Within optB88-vdW//rev-vdW-DF2, the reaction Ti(CH3)Cl3(g) + 2 SiH3N(CH3)2(g) → TiSi2(s) + 2 CH3NCH2(g) + 2 H2(g) + CH4(g) + 3 HCl(g) (remark: this method missed its lab check, putting depositions too far uphill) is found to have a reaction energy without zero-point or thermal corrections of 4.42 eV, a reaction free energy at 200 °C with each gas at 1 bar of 1.25 eV, a reaction free energy at 300 °C with each gas at 1 bar of 0.66 eV and a reaction free energy at 400 °C with each gas at 1 bar of 0.08 eV. the reaction NiCp2(g) + CH3CH(CH3)OH(g) → Ni(s) + 2 CpH(g) + CH3C(CH3)O(g) was studied in optB88-vdW//rev-vdW-DF2 (remark: this method missed its lab check, putting depositions too far uphill), where its reaction energy without zero-point or thermal corrections equals -0.23 eV, its reaction free energy at 200 °C with each gas at 1 bar equals -1.15 eV, its reaction free energy at 300 °C with each gas at 1 bar equals -1.32 eV and its reaction free energy at 400 °C with each gas at 1 bar equals -1.49 eV. the reaction Ir(hfac)(CO)2(g) + CH3CH2I(g) + 3/2 H2(g) → Ir(s) + 2 CF3CHO(g) + C2H2(g) + 2 CO(g) + CH4(g) + HI(g) (hfac: hexafluoroacetylacetonate) was studied in r2SCAN+rVV10//rev-vdW-DF2 (remark: this method missed its lab check, putting depositions too far uphill), where its reaction energy without zero-point or thermal corrections equals 4.49 eV, its reaction free energy at 200 °C with each gas at 1 bar equals 1.38 eV, its reaction free energy at 300 °C with each gas at 1 bar equals 0.78 eV and its reaction free energy at 400 °C with each gas at 1 bar equals 0.19 eV.